Simulation summary

Compound & Symmetry & Case & Functional & Remark & Result \\
\hline
IGZO & P2/m & antisite zinc on the indium sublattice, Ga and Zn ordered in rows, charge 0, spin 1/2, on the In site with 6 O at a mean 2.19 Å, about C2h symmetry, nucleus: In with 6 O at 2.16 to 2.23 Å, 2.18 Å from the atom with the most spin, mean of 4 alike & r²SCAN on HSE06 geometries & - & indium-115 quadrupole coupling constant eQV_zz/h 132 MHz; integrated spin magnetization in the atom's Voronoi volume -0.001 electrons \\
bixbyite In2O3 & Ia-3 & N on O's site next to interstitial H, charge +1, spin 1/2, about C1 symmetry, nucleus: In with 5 O at 2.09 to 2.20 Å and 1 N at 2.55 Å, 2.55 Å from the atom with the most spin & HSE06 & this charge is never the stable one & indium-115 quadrupole coupling constant eQV_zz/h -105 MHz; η$_Q$ 0.75; integrated spin magnetization in the atom's Voronoi volume 0.013 electrons; s contribution to the site's PAW-sphere spin magnetisation -0.007 electrons; PAW-sphere p spin population of the atom 0.001 electrons; atomic d spin population ρ$_d$ (PAW sphere) 0.011 electrons \\